compound, space group, method, mean LO phonon frequency ω_LO [meV]
monoclinic Ca₂Hf₃S₈, C2/m, r2SCAN, 37
hexagonal sodium arsenide, P6₃/mmc, r2SCAN, 22
monoclinic Cu₂S₂Se₂SiZn, C2, r2SCAN, 34
orthorhombic CuK₂Se₄V, Fddd, r2SCAN+rVV10 and r2SCAN, 18
monoclinic beta-molybdic oxide, -, r2SCAN, 75
rhombohedral InSe₂Y, R3m, r2SCAN+rVV10 and r2SCAN, 19
monoclinic FeRuTe₄, P2/m, r2SCAN, 31
Ba2Cu2Cd2S5, C2/m, r2SCAN, 25
orthorhombic Ba₂Cu₂O₅, Pna2₁, r2SCAN, 34
triclinic FeP₄Si₄, P1, r2SCAN, 49
zinc-blende cuprous chloride, -, r2SCAN, 24
tetragonal Cu₂GaInS₄, I4̄2m, r2SCAN, 35
trigonal Nd₂S₂Te, P3̄m1, r2SCAN+rVV10 and r2SCAN, 28
skutterudite Co₂Ge₃S₃, -, r2SCAN, 33
Ca2La2MgTi3O12, P1, r2SCAN, 75
anduoite (ruthenium diarsenide), -, r2SCAN, 35
trigonal As₂LaLi₃, P3̄m1, r2SCAN, 28
trigonal CuSe₂Y, P3m1, r2SCAN, 26
SiS2, P21/c, r2SCAN+rVV10 and r2SCAN, 60
monoclinic Rb₂Te₅, C2/m, r2SCAN+rVV10 and r2SCAN, 14
rhombohedral AsCa₂I, R3̄m, r2SCAN+rVV10 and r2SCAN, 26
rhombohedral AlAsCdSe, R3m, r2SCAN+rVV10 and r2SCAN, 31
cubic NbRhSn, F4̄3m, r2SCAN, 32
rhombohedral HoS₂Tl, R3̄m, r2SCAN+rVV10 and r2SCAN, 28
tetragonal copper thiophosphate, I4̄2m, r2SCAN, 44
monoclinic Se₃Si₂Te, Cm, r2SCAN+rVV10 and r2SCAN, 48
tetragonal GaInMgTe₄, I4̄, r2SCAN+rVV10 and r2SCAN, 24
rhombohedral KS₂Sm, R3̄m, r2SCAN+rVV10 and r2SCAN, 36
tetragonal CaCu₂O₂, I4₁/amd, r2SCAN, 34
monoclinic Al₂As₃K₃, P2₁/m, r2SCAN+rVV10 and r2SCAN, 22
hexagonal BaNaP, P6̄2m, r2SCAN+rVV10 and r2SCAN, 31
Ti3O3N2, Cm, r2SCAN, 90